DFT results

At the r2SCAN+rVV10 level, SiH2(NHtBu)2 adsorbed on bare Mo(110) (molecular adsorption, coverage 0.65 nm⁻²) (remark: at best metastable, as a reacted form is lower in r2SCAN+rVV10) shows a shortest Si-Mo bond length between adsorbate and surface of 2.49 Å, a shortest N-Mo bond length between adsorbate and surface of 2.51 Å, a shortest H-Mo bond length between adsorbate and surface of 1.83 Å, a maximum change in Si–H bond length upon adsorption of 0.200 Å, a maximum change in Si–N bond length upon adsorption of 0.086 Å and a maximum change in C–N bond length upon adsorption of 0.034 Å. According to rev-vdW-DF2, SiF2CH3 adsorbate on Mo5Si3(110), Si-terminated has a minimum adsorbate–surface Si–Mo distance of 2.51 Å, a minimum adsorbate–surface F–Mo distance of 2.37 Å, a length of the C–H bond in the adsorbed state of 1.10 Å, a length of the C–Si bond in the adsorbed state of 1.87 Å and a longest silicon-fluorine bond length in the adsorbate of 1.70 Å.